Simulation summary

compound & system & functional & interatomic distance d_N–Ge from the defect N, averaged over 2 adjacent Ge atoms [Å] \\
\hline
rutile germanium dioxide & (N(O)–v(O)) defect complex, charge +1, nearly C2v symmetry & RPBE at r²SCAN's lattice & 1.789 \\